Calculated properties

| Formula | Space group | Case | Method | Result |
|---|---|---|---|---|
| MgNa₂Te₂ | Ibam | - | TASK | theoretical energy difference ΔEg between the smallest direct and fundamental band gaps in TASK 0.00 eV |
| Mo₂AlKO₈ | P-3m1 | - | r²SCAN+rVV10 | cell volume per atom 15.2 A^3/atom |
| ZnCd₂Te₂Se | Cmc2₁ | Co at an interstitial site | r²SCAN+rVV10 | volume change on inserting one Co atom 20.2 Å^3; M_tot(host cell + one Co atom) − M_tot(host cell) 1.5 Bohr magnetons |
| V2RuPt | Cmmm | - | DFT-r2SCAN | largest atom-resolved magnetic moment 0.88 Bohr magnetons; net magnetization 0.00 T; absolute spin polarisation at the Fermi level 0.00 % |
| CoUAs₂ | P4/nmm | (201) facet | DFT-r2SCAN | E_surf 1.34 J/m² |
| Co₆Mn₅Ge | Immm | - | DFT-r2SCAN | D_calc 8.46 g/cm3; decomposition energy (negative if stable) 45 meV per atom; cohesive energy (E_coh) 4.19 eV/atom; electronic density of states at the Fermi level N(EF) 0.52 per eV per atom |
| W₁₇NiZn₁₈N₃₆ | P3m1 | - | DFT-r2SCAN | total magnetic moment per atom 0.00 Bohr magnetons per atom |
| Cu₂Ni₅Sb | I4/mmm | - | DFT-r2SCAN | incompressibility 192 GPa |
| Ni₃Hf₂Si | R-3m | - | DFT-r2SCAN | E_f -0.63 eV/atom |
| Tl₂GeSe₃ | P-1 | (100) facet | r²SCAN+rVV10 | E_surf 0.21 J/m² |
| KMoO₅PCl | P4/nmm | - | harmonic phonons (r²SCAN+U, with PBEsol+U's Born charges) | lowest optical phonon frequency at Γ from r2SCAN+U (negative if imaginary) -29 1/cm; ω_max(Γ) (r2SCAN+U, no LO-TO splitting) 1147 1/cm; r2SCAN+U frequency of the lowest cell-doubling zone-boundary phonon (imaginary modes listed as negative) -29 1/cm; frequency of the most unstable phonon mode from r²SCAN+U (negative, or 0 if all modes are stable) -29 1/cm; highest lattice vibrational frequency from r2SCAN with a Hubbard U correction 1175 1/cm |
| IrNi₂ | Cmcm | (151) facet | r²SCAN+rVV10 | work function Φ 5.00 eV |